formula; symmetry; case; method; remark; result; measured
Nb4Fe4Ru4Al3Ga; P-43m; -; DFT-r2SCAN; doubtful: the gap is so narrow that the bands may be crossed or inverted; calculated energy band gap 0.1 eV; -
tetragonal Fe2AlSi; P4/mmm; -; DFT-HSE06; -; E_form 0.0 eV atom⁻¹; -
rhombohedral AgRh7; R-3m; -; SevenNet-l3i5 (machine-learned potential); without LO-TO splitting; highest Γ-point phonon frequency 241 cm⁻¹; -
cubic Al3GeN; Pm-3m; at 12 GPa; DFT-r2SCAN; -; atomic volume 13 A^3/atom; -
orthorhombic Sn3SSeTe; Imm2; -; BLYP; -; atomic volume 33 A^3/atom; -
hexagonal La2O2S; P-3m1; +4.5% biaxial strain in the (0001) plane; DFT-PBEsol; -; "ΔE vs. the undeformed cell 39.78 meV per atom; average in-plane normal stress (+ tensile, − compressive) 6.768 GPa"; -
FrLiHgS2; I-4m2; -; DFT-PBEsol; without LO-TO splitting; highest Γ-point phonon frequency 301 cm⁻¹; -
Ba3Al2GeSi; Imm2; -; optPBE-vdW; -; atomic volume 32 A^3/atom; -
W2TaSe6; Cm; -; r2SCAN+D3(BJ); -; E_form -0.7 eV atom⁻¹; -
tetragonal NpNi2Si2; I4/mmm; +0.75% biaxial strain in the (110) plane; mBEEF; -; magnetic moment per atom 0.0 μB/atom; -
hexagonal AlSb (aluminium antimonide); P6_3/mmc; -; vdW-DF2; -; E_form 0.0 eV atom⁻¹; AlSb (zincblende, F-43m): formation enthalpy = -50.2 kJ/mol (300 K)
orthorhombic B2PN; Cmm2; Pmm2 order with 67% unlike pairs; GFN1-xTB (tight binding); -; relative energy E_rel (reference: Amm2 ordering) 11.79 meV per atom; -
ZnAl4As4S; R3m; -3.6% biaxial strain in the (0001) plane, other dimensions held; DFT-HSE06; -; conduction-band effective mass 0.32 m₀; -
GeSc2Se2Te2; R-3m; -; PET-OMAD-S (machine-learned potential); -; E_form -0.6 eV atom⁻¹; -
tetragonal SrTlAlSe4; P4/nbm; -; MACE-MPA-0 (machine-learned potential); -; "C44 10.56 GPa; ν_VRH 0.284; aggregate compressional wave velocity VP 3.099 km/s; transverse acoustic velocity vT in polycrystalline form 1.701 km/s; Debye temperature from elastic wave velocities 180.5 K"; -
tetragonal Ti2Ni4AlGa; P4/mmm; -; DFT-HSE06; doubtful: it relaxed to a cell whose proportions differ from the given one's by over 8%; E_form -0.5 eV atom⁻¹; -
LiRuC2O6; R-3; -; DFT-PBEsol; without LO-TO splitting; highest Γ-point phonon frequency 1359 cm⁻¹; -
monoclinic NiAl2S4; C2/m; -; PBEsol+SOC; -; magnetic moment per atom 0.0 μB/atom; -
tetragonal CaNi2Sb2O4Se2; I4/mmm; +2.4% uniaxial strain along [110], other dimensions held; r2SCAN+rVV10; -; "density of states within about 0.4 eV of the Fermi energy 0.443 states/eV per atom; ΔE vs. the undeformed cell 5.049 meV per atom; uniaxial stress σ (positive in tension) 4.190 GPa"; -
hexagonal CuCoGe; P-62m; -; DFT-PBEsol; -; bulk modulus 167 GPa; -
hexagonal W2N3 (ditungsten trinitride); P6_3/mmc; -; r2SCAN+D3(BJ)-ATM+SOC; -; calculated energy band gap 0.0 eV; -
Ti3Co5; Cmmm; -0.5% uniaxial strain along [001]; MEAM (force field); -; atomic volume 12 A^3/atom; -
cubic Ba6SnO8; Fm-3m; -1.5% biaxial strain in the (001) plane; DFT-HSE06; -; atomic volume 20 A^3/atom; -
orthorhombic KAsSn2O6; Amm2; at 6 GPa; DFT-PBEsol; -; atomic volume 13 A^3/atom; -